Within DFT-PBE, cubic MoW$_3$ in Fm$\bar{3}$m is found to have an average DOS within approximately ±0.2 eV of the Fermi level of 0.523 states/eV per atom. Fe2CoPt in R3m was studied in DFT-r2SCAN, where its average DOS within approximately ±0.2 eV of the Fermi level equals 0.520 states/eV per atom, its avg. Fermi velocity v$_F$ equals 4.730 10⁵ m/s, its spin polarization near E$_F$ equals -40.80 % and its maximum site-projected spin moment equals 3.036 μB.